{"formula": "GaNbF6", "sg": "Fm-3m", "xc": "AM05", "remark": "without LO-TO splitting", "highest zone-center phonon [cm-1]": 665}
{"formula": "In4GeSb2S", "sg": "I-42m", "xc": "PBEsol+D3(BJ)", "remark": "without LO-TO splitting", "highest zone-center phonon [cm-1]": 229}
{"formula": "Ta2Nb2CN", "sg": "P3m1", "case": "-2% equibiaxial strain in (11-20)", "xc": "r2SCAN", "remark": "without LO-TO splitting", "highest zone-center phonon [cm-1]": 684}
{"formula": "NbPt2", "sg": "Fd-3m", "xc": "PBEsol", "remark": "without LO-TO splitting", "highest zone-center phonon [cm-1]": 307}